clean (100)-oriented TiN surface, tricarbonyl(cycloheptatriene)molybdenum adsorbed on a full inhibitor layer of 3-hexyne (bound by hexyne → C6H9* + ½ H2; 2.8 per nm²), less one molecule per cell,, 1.78 nm² supercell by rev-vdW-DF2//r2SCAN+rVV10 (remark: not checked against measurements; its electronic state is in doubt) => adsorption energy of the intact molecule, negative when bound -0.91 eV
a-HfO2 (6.7 OH/nm²), tris(methylcyclopentadienyl)yttrium adsorbed on a full inhibitor layer of aniline (bound by aniline + OH* → C6H6N* + H2O; 4.2 per nm²), 1.19 nm² supercell by HSE06-D3(BJ)//r2SCAN+rVV10 (remark: not checked against measurements; one patch of a glass that a learned potential made) => adsorption energy of the intact molecule, negative when bound -0.91 eV
bare copper(111), dicobalt hexacarbonyl tert-butylacetylene adsorbed, 1.48 nm² supercell by RPBE//r2SCAN+rVV10 (remark: not checked against measurements; a lower, reacted state exists; the adsorbed molecule has a nearly broken bond) => adsorption energy of the intact molecule, negative when bound 2.03 eV
bare tungsten(110), WF6 adsorbed on a full inhibitor layer of acetylacetone (enol) (bound by Hacac → C5H7O2* + ½ H2; 2.7 per nm²), less one molecule per cell,, 1.48 nm² supercell by optB88-vdW//r2SCAN+rVV10 (remark: not checked against measurements) => adsorption energy of the intact molecule, negative when bound -2.20 eV
SiO2 (amorphous, 4.1 surface F per nm²), MoOCl4 adsorbed, 1.45 nm² supercell by HSE06-D3(BJ)//r2SCAN+rVV10 (remark: not checked against measurements; one patch of a glass that a learned potential made; the slab has a lower form) => adsorption energy of the intact molecule, negative when bound -0.88 eV